Computed values

With r²SCAN, with independent particles, we obtain for B2 ScPt a film k at 248 nm of 3.20 and a film refractive index at 248 nm of 3.07.
With strained cells' stresses (r²SCAN+rVV10), we obtain for Na5CuI4 [I4/mmm] (temperature: 300, bands: hse06, carriers: holes, doping: 19) an AMSET input longitudinal modulus of 31 GPa.